Within RPBE on rescaled r2SCAN geometries, a free-standing (001) nanofilm (thickness 1.95 nm) of MoSi2 (I4/mmm) (15-atomic-layer slab, Si-terminated on both sides, unrelaxed spacing of 1.29 Å to the subsurface Mo layer) is found to have a N(E_F) of 0.140 states/(eV atom).

Within r2SCAN, a free-standing 0.96 nm thick (100) film of Ir (Fm-3m) (5 atomic layers) is found to have a N(E_F) of 0.884 states/(eV atom).